Calculated properties

Task: estimate the transition-state theory on rev-vdW-DF2//r2SCAN+rVV10 result for the reaction HfI4 → HfI4* (between the inhibitors) at a full inhibitor layer of 3-hexyne (bound by hexyne → C6H9* + ½ H2; 3.2 per nm²), less one molecule per cell, on clean Ru(0001) (1.57 nm² cell, gas at 10 Pa) (remark: not checked against measurements; from a constrained structure, not a true saddle; the inhibitors move aside, over an unknown barrier; the top may be a constrained point on the way into the layer; with estimated vibrations).
Answer: log10 of the net turnover frequency in s⁻¹ at 150 °C, neglecting competing reactions -2.2, log10 of the net turnover frequency in s⁻¹ at 250 °C, neglecting competing reactions -1.9 and log10 of the net turnover frequency in s⁻¹ at 350 °C, neglecting competing reactions -1.7